We ran CCSD(T)//ωB97X-D3(BJ) on gaseous Sb2 (name: diantimony) (remark: not checked against measurements; this method's vertical and adiabatic electronic energies are in an impossible order, so at least one is poor) and found that its adiabatic electron affinity is 1.31 eV and its E(neutral) − E(anion) at the anion's equilibrium geometry is 1.19 eV.
We ran r²SCAN+rVV10 on La-doped m-HfO$_2$ (P21/c), 6.25 cat% La, with 1.56% compensating O vacancies (clamped to the polar phase's (001) plane at +2% biaxial strain, in its own lowest orientation, one quasi-random Hf30La2O63 cell) (remark: not checked against measurements) and found that its relative energy with respect to the ferroelectric Pca2_1 film is -42.0 meV per formula unit.
When O-site N (N$_{O}$) in c-In$_2$O$_3$ (charge +2, spin 1/2, about C1 symmetry, nucleus: N with 1 O at 1.39 Å and 3 In at 2.29 to 2.32 Å, part of the defect and with the most spin) is calculated with PBEsol on HSE06 geometries, the ¹⁴N isotropic hyperfine coupling constant is 18.7 MHz, the ¹⁴N anisotropic hyperfine constant b (A∥ = a + 2b) is 29.1 MHz, the ¹⁴N NQCC is -5.83 MHz and the atomic spin population (Voronoi partitioning) is 0.574 electrons.
When a Ga atom (bonded to 5 O; 3.15 Å from the defect) at interstitial H (charge -1; as a hydroxyl; nearest metals Zn at 2.4 Å, In at 2.5 Å, Zn at 2.6 Å, Zn at 3.0 Å and In at 3.0 Å) in a-InGaZnO (In:Ga:Zn = 2:1:2) is calculated with r2SCAN (remark: such values missed their lab check; a learned potential made the glass; it may ionize in a larger cell; metals trap two of the electrons, and in HSE06 such forms are almost never as stable as charge +1; includes a lasting rearrangement of the glass), the ⁷¹Ga quadrupolar coupling constant C_Q is -10.0 MHz and the EFG asymmetry parameter η is 0.25.
When the reaction Co(acac)2(g) + (CH3)3CNH2(g) → Co(s) + 2 OCHCHCO(g) + CHCNH2(g) + 3 C2H6(g) (acac: acetylacetonate) is calculated with RPBE//rev-vdW-DF2 (remark: this method missed its lab check, putting depositions too far uphill), the reaction energy (electronic) is 3.81 eV, the Gibbs free energy of reaction at 200 °C and 1 bar partial pressure of each gas is 0.11 eV, the Gibbs free energy of reaction at 300 °C and 1 bar partial pressure of each gas is -0.58 eV and the Gibbs free energy of reaction at 400 °C and 1 bar partial pressure of each gas is -1.26 eV.
When Ga on Al's site next to Si on Al's site in theta-Al2O3 in C2/m (charge 0, spin 1/2, on the Al site with 4 O at a mean 1.77 Å and the Al site with 4 O at a mean 1.77 Å, about C1 symmetry, nucleus: Al with 6 O at 1.80 to 2.02 Å, 3.28 Å from the atom with the most spin) is calculated with HSE06 (remark: this charge is never the stable one), the aluminum-27 nuclear quadrupole coupling eQV_zz/h is -6.89 MHz, the EFG asymmetry parameter η is 0.67, the atomic spin population (Voronoi partitioning) is 0.015 electrons, the site-projected net spin of s character (PAW sphere) is 0.008 electrons, the atomic p spin population ρ$_p$ (PAW sphere) is 0.007 electrons and the N$_d$↑ − N$_d$↓ in the atom's PAW sphere is 0.003 electrons.
We ran detailed balance with unit sticking on rev-vdW-DF2 on SiI3OC(CH3)(CHC(CH3)(O)) adsorbed on Ni/Si-terminated NiSi(010) (axes b < a < c) (remark: this method missed its lab check on binding energies; a lower, chelated state may have been missed) and found that its log₁₀ of the desorption rate coefficient in s⁻¹ at 200 °C is -9.4, its log₁₀ of the desorption rate coefficient in s⁻¹ at 300 °C is -4.2 and its log₁₀ of the desorption rate coefficient in s⁻¹ at 400 °C is -0.5.
When a free-standing 2 nm diameter [110] nanowire of WSi2 in I4/mmm (106 atoms per repeat, as W36Si70, 300 K, current along the wire) is calculated with r2SCAN (remark: not checked against measurements), the G$_{ball}$ (ΔE$_F$ = -0.2 eV) is 7.22 G₀, the G$_{ball}$ (ΔE$_F$ = -0.1 eV) is 6.92 G₀, the G$_{ball}$ (ΔE$_F$ = +0.1 eV) is 11.2 G₀ and the G$_{ball}$ (ΔE$_F$ = +0.2 eV) is 11.6 G₀.
When the reaction Ga-O + NH3 → Ga-NH2 + H-O of one molecule with one Ga-O bond in InGaZnO$_4$ glass (mean over 3 typical bonds) is calculated with r²SCAN+rVV10 (remark: this method missed its lab check on reaction energies; a learned potential made the glass; the search is unsure in glasses with a metal; at some sites the attacked bond doesn't fully break; at some sites it includes a lasting rearrangement of the glass), the overall reaction energy from the free gas molecule and guest-free glass to the product (negative if downhill) is 1.76 eV.
We ran HSE06 on the Li–Be complex (Li$_{i}$–Be$_{Ga}$) in monoclinic Ga$_2$O$_3$ (charge +1, spin 1/2, on the Ga site with 4 O at a mean 1.84 Å, about Cs symmetry, nucleus: O with 4 Ga at 1.89 to 2.11 Å, 2.63 Å from the atom with the most spin, mean of 2 alike) and found that its isotropic hyperfine interaction with the oxygen-17 nucleus is -7.26 MHz, its anisotropic part b of the ¹⁷O hyperfine interaction (A∥ = a$_{iso}$ + 2b) is -8.11 MHz, its ¹⁷O quadrupole coupling constant is -2.24 MHz, its EFG asymmetry parameter η is 0.63, its atomic spin population (Voronoi partitioning) is 0.043 electrons and its site-projected net spin of s character (PAW sphere) is 0.001 electrons.
When GaAlAs$_2$ (space group P-4m2) in which C replaces 3.12% of the Ga atoms (3.4×10²⁰ cm⁻³) (ordered alloy, periodic array of neutral dopants, at the undoped r2SCAN lattice, no spin-orbit coupling) is calculated with r2SCAN (remark: not checked against measurements), the computed E$_g$(doped) − E$_g$(undoped), taken between host-like band edges is 0.030 eV.
We ran RPBE on an N3≡Al• dangling bond near the Si$_3$N$_4$/polar Al$_{0.25}$Ga$_{0.75}$N interfaces (0.7 Å into the Al0.25Ga0.75N from interface 1, the metal face, (0001), of Al0.25Ga0.75N against Si3N4, total charge 0, reaction: Al-H → bare Al + H on a nearby anion) (remark: one path at one site in one model; not checked against measurements) and found that its energy barrier from the initial state to the transition state is 1.96 eV, its E$_a$,rev is 0.04 eV and its reaction energy (negative = exothermic) is 1.92 eV.